DFT results

Within DFT (r2SCAN), the (10-11) surface of SrAl2As2O7 (R-3c) (remark: may be polar) is found to have a specific surface energy of 1.10 J/m^2.

Within DFT (r2SCAN), the (121) surface of BeAl2O4 (Pnma) is found to have a specific surface energy of 2.02 J/m^2.

Within r2SCAN+rVV10, the (110) surface of chalcopyrite CdSnAs2 (I-42d) is found to have a specific surface energy of 0.68 J/m^2.

Within r2SCAN+rVV10, PdInSn₂(221) (P4/mmm, No. 123) (remark: perhaps lowered by a distortion) is found to have a specific surface energy of 0.17 J/m^2.

Within DFT (r2SCAN), ordered Mg₀.₂₅Cd₀.₇₅S(120) (Pmn2₁, No. 31) is found to have a specific surface energy of 0.48 J/m^2.

Within DFT (r2SCAN), Hf₆PtAl₂(213̄0) (P6̄2m, No. 189) is found to have a specific surface energy of 2.10 J/m^2.

CdSiAsP(201̄) (Cc, No. 9) was studied in DFT (r2SCAN), where its specific surface energy equals 0.71 J/m^2.

Within r2SCAN+rVV10, Ta₂Be₃Zn(101̄1) (P6₃/mmc, No. 194) is found to have a specific surface energy of 3.04 J/m^2.

MgCu2-type ZrW₂(100) was studied in DFT (r2SCAN), where its specific surface energy equals 3.26 J/m^2.

The (11-21) surface of Ba3CoNb2O9 (P-3m1) was studied in DFT (r2SCAN), where its specific surface energy equals 1.07 J/m^2.

LaNiIn₄(150) (Cmcm, No. 63) (non-spin-polarized) was studied in r2SCAN+rVV10, where its specific surface energy equals 1.07 J/m^2.

Within DFT (r2SCAN), PrAu₂In₄(210) (Pnma, No. 62) (remark: perhaps lowered by a distortion) is found to have a specific surface energy of 0.86 J/m^2.